Computed values

crystal; case; theory; E_vac − E_VBM [eV]
indium telluride (InTe); ultrathin sheet, 180°-twisted bilayer with Te in the hollow position; DFT (r2SCAN); 5.26